DFT results

potassium scandium telluride KSc₃Te₄ (P-3m1); r2SCAN+rVV10; crystallographic density Dx: 4.93 g/cm³; energy relative to competing phases: 3 meV per atom; cohesive energy per atom: 4.37 eV/atom; DOS at EF: 0.39 per eV per atom
Sr2BiTaO6 (P21/c); r2SCAN+rVV10; crystallographic density Dx: 7.53 g/cm³; energy relative to competing phases: 23 meV per atom; cohesive energy per atom: 5.99 eV/atom
lithium zinc tantalum oxide LiZnTaO₄ (Imma); r²SCAN; crystallographic density Dx: 6.86 g/cm³; energy relative to competing phases: 88 meV per atom; cohesive energy per atom: 5.68 eV/atom
gadolinium lutetium titanium oxide Gd₃LuTi₄O₁₄ (C2); r²SCAN; crystallographic density Dx: 6.73 g/cm³; energy relative to competing phases: 3 meV per atom; cohesive energy per atom: 7.00 eV/atom